Calculated properties

r2SCAN on r2SCAN+rVV10 geometries gives a C atom (in CH3O; bonded to 3 H and O) of the adsorbed product of the step MeOH → OMe* + H* (MeOH dissociates at a bond to H) on bare TiO2 rutile (110) surface (surface concentration Γ = 0.87 nm⁻²) (remark: the product may have lower forms) a Bader effective charge of carbon in the ground state of 0.48 e, a Bader charge on C in the core-hole state, including the charge of the hole of -0.57 e and a gain in QTAIM electron population of the adsorbate due to the core hole (exaggerates the charge transfer) of 0.25.

DFT (PBEsol) predicts that Mo at the Ir(111)/TaN(0001) coincidence interface with Ta-terminated WC-type TaN (solute coverage 1 atom per 1.02 nm², 16:13 coincidence cell, 13.9° rotation, TaN strained 2.7% and 2.7%) (remark: the same calculation in r2SCAN missed its lab check; an idealized interface, with no sites tried inside the TaN; the conductor would break within itself first) has a free-surface minus interface segregation energy per solute atom (Rice-Wang, negative = embrittling), with the solute on the TaN fracture surface of 2.09 eV.

rev-vdW-DF2 predicts that the reaction cod* → cyclo[CH2CH2CHCHCH2CHCHCH]* + H* on Al/Cu-terminated η2-CuAl(001) (axes b < c < a) (cod: 1,5-cyclooctadiene) (remark: this method missed its lab check) has a barrier height from the adsorbed reactant to the transition state of 0.92 eV and a transition-state energy relative to the gas-phase reactant of -0.46 eV.

r2SCAN meta-GGA gives Mn diffusion by exchange with a vacancy in hexagonal TaN (tantalum nitride) (P-6m2) (substituting for N, as a complex with a vacant N site) (remark: not checked against measurements) a solute–vacancy binding energy (positive = attractive) of 0.93 eV.

ωB97M-V/SMD//B3LYP-D4 predicts that the aluminum silicate model compound Si(OH)3-OAl(OH)2(H2O) undergoing Si–O cleavage by HF in aqueous medium (3 extra explicit H2O, [etchant] = 1 M, associative pathway) (remark: this method missed its lab check; includes the metal's uptake of water; the metal may hold too few waters; forms with a further bridge, which can be much lower, were left out) has a ΔG of TS1 for Si-F bond formation at 25 °C with respect to the separate reactants of 22.2 kJ/mol and a Gibbs energy change from the separated reactants to the first intermediate (adduct) at 25 °C of 16.4 kJ/mol.

G0W0@ωB97X-D3(BJ)//ωB97X-D3(BJ) predicts that gaseous MoCl5 (name: molybdenum pentachloride) (remark: not checked against measurements) has an ionisation energy of occupied level 7, counted from the highest, degenerate levels grouped of 13.2 eV, an ionisation energy of occupied level 8, counted from the highest, degenerate levels grouped of 13.9 eV, an ionisation energy of occupied level 9, counted from the highest, degenerate levels grouped of 14.3 eV, an ionisation energy of occupied level 10, counted from the highest, degenerate levels grouped of 14.5 eV, an ionisation energy of occupied level 11, counted from the highest, degenerate levels grouped of 14.5 eV and an ionisation energy of occupied level 12, counted from the highest, degenerate levels grouped of 15.1 eV.

HSE06 + one-dimensional multiphonon theory gives Ti replacing W in 2H-tungsten diselenide (total magnetization (μB): 0 for q = 0, 1 for q = -1) (remark: the spin is unsure; from an extrapolated curve; other routes probably dominate; such values missed their lab check badly, and real capture can be far faster) a σp(T = 300 K) for direct multiphonon capture of a hole at a defect of charge -1 of 6.1e-18 cm², a σp(T = 150 K) for direct multiphonon capture of a hole at a defect of charge -1 of 1.1e-18 cm², a σp(T = 450 K) for direct multiphonon capture of a hole at a defect of charge -1 of 1.9e-17 cm², a direct multiphonon hole capture coefficient at room temperature for the defect in charge state -1 of 8.3e-11 cm³/s and a thermal activation energy of σp near 300 K, hole capture by the defect in charge state -1 of 0.07 eV.

transition-state theory on ωB97M-V//r2SCAN+rVV10 gives the reaction H(g) + SiH2Cl* → SiH2* + HCl(g) (abstraction by a radical) at a surface Si atom on 2×1-reconstructed 3C-SiC(001) surface, otherwise fully H-terminated (adjacent Si-H group, surface supercell of 1.52 nm²) (remark: r2SCAN+rVV10 missed its lab check on barriers) a log10(rate/s⁻¹) per free site from the gas at 1 Torr, 1100 °C of 3.1, a log10(rate/s⁻¹) per free site from the gas at 1 Torr, 1350 °C of 3.5 and a log10(rate/s⁻¹) per free site from the gas at 1 Torr, 1600 °C of 3.9.

one-shot HSE06 on r2SCAN+rVV10 orbitals and geometries predicts that a freestanding (001)-oriented monoclinic ZrO2 (P21/c) thin film with a thickness of 6 cation layers (2×1 cell, bare faces, 2 gallium in place of zirconium and 1 oxygen vacancy per 54 Å² cell, dopants in the first cation layer from the surface) (remark: the same calculation in r2SCAN+rVV10 missed its lab check; the doped film is only metastable with the dopants in the middle) has a Ga segregation energy relative to the film centre, negative when favourable of -0.921 eV per Ga.

HSE06 hybrid DFT predicts that Au at a substitutional site in cubic diamond (carbon) (total magnetization (μB): 2 for q = -1, 1 for q = -2) (remark: such values missed their lab check) has a 0 K emission peak width (FWHM) for capture of a CBM electron by the -1 charge state of 0.14 eV and a FWHM at 0 K of the luminescence from hole capture by a centre of charge -2 of 0.16 eV.

LAK on r2SCAN geometries gives an O atom (bonded to 1 Ga and 3 Zn; 2.92 Å from the defect) at interstitial H (charge +1; as a hydroxyl; nearest metals Ga at 2.4 Å, Zn at 2.4 Å, Zn at 2.5 Å, Ga at 2.6 Å and Zn at 2.7 Å) in amorphous Ga-Zn oxide (Ga:Zn = 1:5) (remark: such values missed their lab check; a learned potential made the glass) a C_Q(¹⁷O) of -2.07 MHz.

ωB97M-V/SMD//B3LYP-D4 with 12 explicit outer waters and a learned potential's vibrations gives the aqueous conversion of [Ga(C6H19N4)(OH)(H2O)2]³⁺ (octahedral, singlet, ligand bound by 3 amine N, protonated at amine N) to [Ga(C6H18N4)(H2O)2]³⁺ (octahedral, singlet, ligand bound by 4 amine N) (balanced by liquid water; ligand, in any protonation state: triethylenetetramine) (remark: not checked against measurements; unsure by about 10 kJ/mol) a standard Gibbs energy difference (products − reactants) at 25 °C of 9.0 kJ/mol.

r2SCAN meta-GGA gives the Ga–vacancy pair moving on the Zn sublattice in zinc-blende ZnS (path: the lowest for long-range travel, charge -1) (remark: not checked against measurements) a migration energy Em at ΔV/V0 = -1.5% (hydrostatic) of 1.586 eV, a migration energy Em at ΔV/V0 = +1.5% (hydrostatic) of 1.651 eV, an activation energy for migration in the most favorable orientation, (001) biaxial strain of -2% of 1.389 eV, an activation energy for migration in the most favorable orientation, (001) biaxial strain of +2% of 1.533 eV, a diffusion barrier for the most favourable orientation under uniaxial [110] loading, strain -1% of 1.545 eV and a diffusion barrier for the most favourable orientation under uniaxial [110] loading, strain +1% of 1.605 eV.

r2SCAN on r2SCAN+rVV10 geometries gives the reaction In-O + NH3 → In-NH2 + H-O of one molecule with one In-O bond in amorphous phase of In2O3 (2.15 Å bond (low-product choice), In attacked with 6 O neighbours, leaving O with 4 In neighbours at 95°, 103° and 124° to the bond) (remark: not checked against measurements; a learned potential made the glass; the search is unsure in glasses with a metal) a pre-reactive complex energy relative to the separated reactants (free molecule and empty glass) of 1.17 eV.

r2SCAN meta-GGA gives an O atom (bonded to 2 Ga and 2 Zn; 2.59 Å from the defect) at an O vacancy holding one H (charge -1; as H on metal; the missing O was bonded to 2 Ga and 1 Zn; nearest metals Ga at 1.5 Å, Ga at 1.5 Å, Zn at 2.1 Å, Zn at 3.5 Å and Zn at 3.6 Å) in amorphous In-Ga-Zn oxide (In:Ga:Zn = 1:4:1) (remark: not checked against measurements; a learned potential made the glass; metals trap two of the electrons, and in HSE06 such forms are almost never as stable as charge +1; without the cell's charged background, about 0.2 eV higher per unit of positive charge; with the core hole its sign may differ) an initial-state O 1s core-level binding energy shift relative to the O average in the defect-free film of 0.01 eV and an initial-state contribution to the O 1s binding energy shift, referenced to the same atom with no defect present of -0.06 eV.

HSE06 on r2SCAN geometries gives an O atom (bonded to 3 In and 1 Zn; 2.93 Å from the defect) at interstitial H (charge +1; as a hydroxyl; nearest metals Zn at 2.3 Å, Zn at 2.4 Å, In at 2.5 Å, Zn at 2.5 Å and Zn at 2.6 Å) in In-Zn-O in the amorphous phase (In:Zn at. ratio 1:2) (remark: such values missed their lab check; a learned potential made the glass; the sign means little, as η is near 1) a C_Q(¹⁷O) of 2.44 MHz.

r2SCAN+rVV10 predicts that a Mn adatom on Pt(111) (remark: this method missed its lab check on metal adatoms; the program warned about an electronic state) has an adsorption energy relative to the free atom (negative = bound) of -4.276 eV.

r2SCAN meta-GGA predicts that an In atom (bonded to 5 O; 2.67 Å from the defect) at interstitial H (charge -1; as a hydroxyl; nearest metals Zn at 2.5 Å, Zn at 2.6 Å, Zn at 2.6 Å, In at 2.7 Å and In at 2.8 Å) in In-Zn-O in the amorphous phase (In:Zn at. ratio 2:1) (remark: not checked against measurements; a learned potential made the glass; it may ionize in a larger cell; metals trap two of the electrons, and in HSE06 such forms are almost never as stable as charge +1; without the cell's charged background, about 0.2 eV higher per unit of positive charge; with the core hole its sign may differ) has an initial-state In 1s core-level binding energy shift relative to the In average in the defect-free film of 0.20 eV and an initial-state contribution to the In 1s binding energy shift, referenced to the same atom with no defect present of 0.19 eV.

r2SCAN meta-GGA predicts that brittle cleavage parallel to the (10-10) crystallographic plane of hexagonal MoP (molybdenum phosphide) (P-6m2) (WC-type structure, cut between atomic planes 1.87 Å apart, with P outermost on one side and Mo on the other, reconstructed in a cell of 6.36 × 6.47 Å) (remark: not checked against measurements; r2SCAN probably overstates the clean faces' magnetism) has a relaxed work of separation W_sep for the lowest-energy structure found with r2SCAN (both surfaces combined) of 4.04 J m⁻².

DFT (PBEsol) predicts that monoclinic (P21/c) Hf0.5Zr0.5O2 with La on 12.5% of the cation sites and F on 6.25% of the anion sites (stress-free, one quasi-random Hf14Zr14La4O60F4 cell) (remark: not checked against measurements) has a direction-averaged optical permittivity of 4.92.

ωB97M-V/SMD//B3LYP-D4 with no outer waters predicts that the aqueous conversion of [Fe(C2H5O7P2)(H2O)4]⁻ (octahedral, quintet, ligand bound by 2 phosphoryl O, protonated at alcohol O and phosphoryl O) to [Fe(C2H5O7P2)(H2O)5]⁻ (octahedral, quintet, ligand bound by 1 phosphoryl O, protonated at alcohol O and phosphoryl O) (balanced by liquid water; ligand, in any protonation state: 1-hydroxyethane-1,1-diphosphonate) (remark: not checked against measurements) has a standard Gibbs energy difference (products − reactants) at 25 °C of 13.9 kJ/mol.

HSE06 hybrid DFT gives Sn on Al's site in GaAl3P4 (P-43m) (an ordered alloy, with the pure elements as reservoirs) (remark: not checked against measurements) a defect formation energy at mid-gap of 1.45 eV, a preferred defect charge q with the electron chemical potential at mid-gap of 1 e and a formation energy E_f of the defect with charge +1 for a Fermi level at the top of the valence band of 0.29 eV.

rev-vdW-DF2 predicts that Bi/NiAl(110) (single adatom, bare surface) (remark: the same calculation in r2SCAN+rVV10 missed its lab check on barriers) has a ΔE_hop, easy direction of 0.422 eV and an activation energy for adatom hopping in the second easiest direction of 0.526 eV.

harmonic transition-state theory on r2SCAN+rVV10//rev-vdW-DF2 predicts that the formation of Mo(NH2)(CO)5* and H* from Mo(NH3)(CO)5* on the Mo/N-terminated β-Mo2N(001) slab (remark: the same calculation in rev-vdW-DF2 missed its lab check on barriers; only an estimate, as no saddle converged) has a decadic logarithm of the forward rate coefficient in s⁻¹ at 200 °C of -11.1, a decadic logarithm of the forward rate coefficient in s⁻¹ at 300 °C of -6.8, a decadic logarithm of the forward rate coefficient in s⁻¹ at 400 °C of -3.9 and a 300 °C reverse rate constant per site at unit coverages, log10(k/s⁻¹) of -6.0.

DD-RSH-CAM gives Sn on Te's site in Bi3SbTe6 (R-3m) (an ordered alloy, on the 6c site with 3 Bi neighbours at a mean 3.07 Å) (remark: a charge may not be stable; a further charge may be stable; this method missed its lab check) a max. stable charge state q of 4 e.

r2SCAN meta-GGA gives a self-supporting film (orientation (101), thickness 2 nm) of tetragonal Al3Zr (zirconium trialuminide) (I4/mmm) (D0_23 structure, 41-layer slab, both surfaces Al-terminated, cut plane 0.49 Å above the next Al layer, T = 300 K, current along [010]) (remark: not checked against measurements) a ballistic conductance per unit width G/W of 9.37 G₀/nm, a specific ballistic conductance Gb/A of 0.364 ×10¹⁵ S/m², a ballistic conductance per area normalized to the bulk value of 0.835 and a conductivity relative to bulk at the same constant relaxation time of 0.456.

HSE06 hybrid DFT predicts that Ca on Y's site next to Zr on Y's site in cubic Y2O3 (Ia-3) (charge -1, spin 1/2, on the Y site with 6 O at a mean 2.28 Å and the Y site with 6 O at a mean 2.28 Å, about C1 symmetry, nucleus: Zr with 6 O at 2.14 to 2.29 Å, part of the defect and with the most spin) (remark: hardly checked against measurements for such a metal; the isotropic part lacks core polarization) has a Zr-91 spin-dipolar hyperfine constant A_dip (A∥ = A_iso + 2A_dip) of -9.61 MHz.

r2SCAN+rVV10 gives polar orthorhombic ZrO2 (space group 29) with cation-site Ho at 6.25% and compensating O vacancies on 1.56% of the O sublattice (σ = 0, single SQS configuration, Zr30Ho2O63) (remark: not checked against measurements) a cell length a of 5.281 Å, a lattice constant b of 5.076 Å and a lattice parameter c of 5.111 Å.

DFT (PBEsol) predicts that Sn-doped monoclinic Hf0.5Zr0.5O2 (P21/c) with 6.25% of cation sites substituted (on a (111) polar-phase template at 0% epitaxial strain, in its own energetically favored orientation, one Hf15Zr15Sn2O64 quasirandom configuration) (remark: not checked against measurements; the monoclinic phase is strongly distorted) has a ΔE vs. polar Pca21 film of 24.0 meV per formula unit.

r2SCAN meta-GGA gives Os at a substitutional site in hexagonal Ti (titanium) (P63/mmc) an Os site moment, m(Os) of 0 μ_B, a V_rel of -5.3 Å³ and a minimum Os-Ti distance of 2.59 Å.

rev-vdW-DF2 predicts that the reaction Ru(Cp)* → Ru* + (Cp)* on Al-terminated RuAl(100) precovered with 7.4 Al per nm² (surface cell area 1.07 nm²) (remark: DFT didn't follow the whole path) has a breaking Ru-C bond distance at the TS of 3.10 Å, a transition-state imaginary-mode wavenumber with immobile slab atoms, sign dropped of 49 1/cm, a net Bader charge of the adsorbate at the transition state of -3.40 e and a ZPE(TS) − ZPE(reactant state) of -0.07 eV.

ωB97X-D3(BJ) predicts that an intermediate in the gas-phase exchange of ligands between BBr3 and TiCl4 to give BBr2Cl and TiBrCl3 (in the singlet state, with the new bonds and those yet to be cleaved) has a titanium–bromine distance for the bond that the reaction forms of 2.70 Å and a Mayer bond index of the Ti-Br bond that the reaction creates of 0.50.